crystal	symmetry	system	method	remark	result
TaWV2S8	Pmm2	+2.4% biaxial strain parallel to (010)	HSE06+D3(BJ)	-	net moment 0.23 μB/atom
ordered TaZrGe0.5Si0.5	P4mm	-	mBEEF	-	calculated band gap 0.00 eV
Ba2N2H	C2/c	-	r2SCAN	without LO-TO splitting	top optical phonon 1309 cm-1
ZnIn2SnN4	I-42m	-	MACE-MPA-0+D3(BJ) (machine-learned potential)	-	shear modulus (Hill average) 54.80 GPa; Young's modulus (Hill average) 145.3 GPa; elastic constant C11 178.6 GPa; elastic constant C12 116.5 GPa; elastic constant C13 120.2 GPa; elastic constant C33 182.3 GPa
NiPt3Co4	C222	-	r2SCAN+rVV10	-	energy of formation -0.09 eV/atom
Ca2MgTe3	P-3m1	-	GLLB-SC	-	mean electron mass 0.38 m_e
PdAl4Si	R-3m	-	PBEsol	-	resistivity from phonons at 300 K (in the basal plane) 11.63 μΩ cm; resistivity from phonons at 300 K (along c) 28.60 μΩ cm; electron-phonon coupling constant λ 0.480; electrons' mean free path at 300 K 9.173 nm
Ba2PbV6O18	C222	-	HSE06	-	density 4.254 g/cm³; mean distance to the nearest neighbour 1.781 Å; lattice constant a 8.362 Å; lattice constant b 12.69 Å; lattice constant c 7.912 Å; mean distance from Ba to its 8 nearest neighbours 2.833 Å
Mg4HgZnO6	C2/m	-	r2SCAN+D3(BJ)-ATM	-	volume 10.2 Å³/atom
ZrMoS4	Cm	-	r2SCAN+D3(BJ)+SOC	-	density of states within about 0.2 eV of the Fermi level 0.539 states/eV per atom
NaLiHgF6	P312	-	PBEsol	-	density of states within about 0.2 eV of the Fermi level 1.124 states/eV per atom
Ca2AlSi	Amm2	at the lattice parameters of Ca2GaSi	HSE06	-	calculated band gap 0.00 eV